Calculated properties

RPBE-D3//r²SCAN+rVV10 run on RuCp2 adsorbed on fluorinated wurtzite ZnO(0001), with 5.6 bridging F per nm², undissociated, 0.92 molecules/nm² (remark: not checked against measurements; the slab has an unscreened polarization field; a bond of the surface opens) finished: Ead (negative values indicate attraction to the surface) = -1.11 eV
optB88-vdW//rev-vdW-DF2 run on NH3 adsorbate on Al/Cu-terminated η2-CuAl(001) slab (axes b < c < a) (remark: the same calculation in rev-vdW-DF2 missed its lab check) finished: adsorption energy, with more negative values meaning stronger binding = -1.12 eV